Computed values

At the r2SCAN level, Mo2SbS2 [P21/m] shows a net magnetic moment of 0.00 μB/atom.